Stillinger-Weber (force field) run on Cd3Hg3Se2Te4 in P3m1 (remark: without LO-TO splitting) finished: highest optical phonon frequency at Γ = 241 cm^-1
PBE run on YGaAlN3 in Cm (remark: without LO-TO splitting) finished: highest optical phonon frequency at Γ = 696 cm^-1
BLYP run on BiTeI, freestanding sheet (remark: without LO-TO splitting) finished: highest optical phonon frequency at Γ = 142 cm^-1
SevenNet-0 (machine-learned potential) run on NbHfSi2O8 in #82 (remark: without LO-TO splitting) finished: highest optical phonon frequency at Γ = 797 cm^-1
MACE-MPA-0 (machine-learned potential) run on Hg6S2Se3Te in #156 (remark: without LO-TO splitting) finished: highest optical phonon frequency at Γ = 227 cm^-1
MACE-MPA-0 (machine-learned potential) run on Sr2TiSnO6 in P4/mmm, on the lattice of Ba2TiSnO6 (remark: without LO-TO splitting) finished: highest optical phonon frequency at Γ = 673 cm^-1
PBEsol run on Ge2ZrTiO6 in #107 (remark: without LO-TO splitting) finished: highest optical phonon frequency at Γ = 843 cm^-1
PBEsol run on AgKTe in #129, uniaxial strain ε = +1.5% along [100] (remark: without LO-TO splitting) finished: highest optical phonon frequency at Γ = 132 cm^-1